| crystal | theory | remark | result |
|---|---|---|---|
| ZrRu (100)/triclinic HfZrO<sub>4</sub> (001) [baddeleyite (001)] | r2SCAN+rVV10 | this method failed a lab check: work of separation | work of separation (WoS) 2.49 J/m2 |
| WP<sub>2</sub> (010)/ScNi<sub>2</sub> (100) | r2SCAN+rVV10 | - | work of separation (WoS) 4.03 J/m2; shortest nearest-neighbour distance across the interface 2.06 Å; contact potential difference Φ(WP<sub>2</sub>) − Φ(ScNi<sub>2</sub>) 1.20 eV |
| TaTe<sub>4</sub> (110)/Cu (111), coincidence cell 2 | r2SCAN+rVV10 | - | work of separation (WoS) 1.12 J/m2; shortest nearest-neighbour distance across the interface 2.48 Å; contact potential difference Φ(TaTe<sub>4</sub>) − Φ(Cu) -0.931 eV |
| Rh (100)/CaMoO<sub>4</sub> (001) | r2SCAN+rVV10 | this method failed a lab check: work of separation | work of separation (WoS) 1.20 J/m2 |
| WSi<sub>2</sub> (110)/PrH<sub>2</sub> (111) | r2SCAN+rVV10 | - | work of separation (WoS) 2.33 J/m2; shortest nearest-neighbour distance across the interface 1.77 Å; contact potential difference Φ(WSi<sub>2</sub>) − Φ(PrH<sub>2</sub>) 1.43 eV |
| Hf (10-11)/Zr (10-11), coincidence cell 2 | r2SCAN+rVV10 | - | work of separation (WoS) 4.10 J/m2; shortest nearest-neighbour distance across the interface 3.14 Å; contact potential difference Φ(Hf) − Φ(Zr) 0.0456 eV |
| Pnma Ca2SiO4(010) on Pbcn CaNb2O6(100) | r2SCAN+rVV10 | - | work of separation (WoS) 1.78 J/m2; shortest nearest-neighbour distance across the interface 2.23 Å; interfacial dipole 1.33 eV |
| Pm-3m MgPd(100) on P21/c As2Se3(010), fit 2 | r2SCAN+rVV10 | this method failed a lab check: work of separation | work of separation (WoS) 1.47 J/m2 |